DFT results

transition-state theory on ωB97M-V//r2SCAN+rVV10 run on amorphous SiO2 with 4.1 OH per nm², reaction C5H13O2Si* + H* → C3H8 + C2H6O2Si* at a full inhibitor layer of trimethoxy(propyl)silane (bound by Si(nPr)(OMe)3 + H* → SiC5H13O2* + CH4O; 2.8 per nm²), 1.45 nm² cell (remark: r2SCAN+rVV10 missed its lab check on layers' densities and losses; a higher saddle may lie on the way; one patch of a glass that a learned potential made; the loss may only thin the layer; the slab has a lower form) finished: log10 of the site-normalized net reaction rate in s⁻¹ at 150 °C, with competing channels neglected = -19.4, log10 of the site-normalized net reaction rate in s⁻¹ at 250 °C, with competing channels neglected = -13.3, log10 of the site-normalized net reaction rate in s⁻¹ at 350 °C, with competing channels neglected = -9.1, log10 of the site-normalized net reaction rate in s⁻¹ at 450 °C, with competing channels neglected = -6.1